First-principles data

We ran r2SCAN meta-GGA on CaMg2In3 [#194] and found that its electronic density of states at the Fermi level N(EF) is 0.37 per eV per atom.